Compound, Symmetry, Case, Functional, Remark, Hole conductivity effective mass (directional harmonic mean) [m_0]
Tl2PdF3Br, "Amm2, no. 38", strained +6.75% in shear between [001] and [100], MS0, doubtful, 2.222